Within r2SCAN, orthorhombic Ca2 Cu1 Rh2 Si3 (#38) is found to have a maximum ρλ over the transport axes of 24.5 ×10⁻¹⁶ Ω m².
Within r2SCAN, tetragonal Ag3 Ca5 (#140) is found to have an E_form of -0.3 eV/atom.
Within r2SCAN, hexagonal Bi3 Ga3 Y10 (#189) is found to have an EFG Vzz (Ga) of 6.11 ×10²¹ V/m², a η of the EFG at Ga of 0.27, a size of the Ga NMR quadrupolar coupling CQ of 25.2 MHz, a maximum gallium nuclear quadrupole resonance (NQR) frequency of 12.8 MHz, an EFG Vzz (Bi) of 24.6 ×10²¹ V/m² and a η of the EFG at Bi of 0.38.
tetragonal Ga5 Ni1 Ru4 (#123) was studied in r2SCAN (remark: metallic, and in good metals electrons carry most of the heat), where its ratio of bulk modulus to shear modulus equals 2.29, its longitudinal wave velocity equals 5.77 km/s, its transverse acoustic velocity equals 3.03 km/s, its average sound velocity equals 3.39 km/s, its Debye temperature θD equals 427 K and its theoretical minimum κL equals 1.2 W/(m·K).
tetragonal Ag1 Ga1 Mg2 Te4 (#121) was studied in r2SCAN+rVV10, where its energy separation between the two highest valence bands equals 0.03 eV.
orthorhombic Ge1 Pd2 Y1 (#62) was studied in r2SCAN, where its shear elastic modulus equals 45.7 GPa, its modulus of elasticity equals 122 GPa, its Poisson ratio (ν) equals 0.34, its mass per unit volume equals 8.53 g/cm³, its bulk modulus (K) equals 127 GPa and its A^U equals 0.21.
monoclinic Ge1 Sc5 Se5 (#12) was studied in r2SCAN, where its imaginary dielectric function ε2 (interband only) at 0.5 eV equals 3.0, its imaginary dielectric function ε2 (interband only) at 0.75 eV equals 3.8, its imaginary dielectric function ε2 (interband only) at 1 eV equals 2.1, its imaginary dielectric function ε2 (interband only) at 1.25 eV equals 3.6, its imaginary dielectric function ε2 (interband only) at 1.5 eV equals 6.2 and its imaginary dielectric function ε2 (interband only) at 2 eV equals 7.1.
Within r2SCAN+rVV10, rhombohedral ordered K0.5Na0.5HgBr3 (#148) is found to have an E_hull of 64 meV/atom, a cohesive energy of 2.27 eV/atom, a mass per unit volume of 4.66 g/cm³ and an E_form (SOC) of -1.025 eV/atom.
Within r2SCAN+U, NaCeIn2I6 (R3) is found to have a Ce atomic magnetic moment μ(Ce) of 1.03 μB.
Within r2SCAN, tetragonal Fe1 Nb1 Rh2 (#123) is found to have a real permittivity ε′ at 633 nm of 16 and an imaginary part of the relative permittivity at 633 nm of 49.
Within r2SCAN+rVV10, monoclinic In2 Sc3 Se6 (#12) is found to have a density of states at the Fermi level of 0.30 per eV per atom.
monoclinic Na1 O5 Sn1 V1 (#15) was studied in r2SCAN, where its m*h,∥c equals 2.7 m_e, its effective hole mass parallel to b equals 16 m_e and its hole effective mass along a* equals 30 m_e.